Computed values

PNBrCl (#8), 1 + 1 superlattice by HSE06+D3 -> mean atomic volume 26.8 Å^3/atom